Calculated properties

rhombohedral BiCuP2Se6 [R-3, #148]
functional: r2SCAN+rVV10
bulk elastic modulus: 28 GPa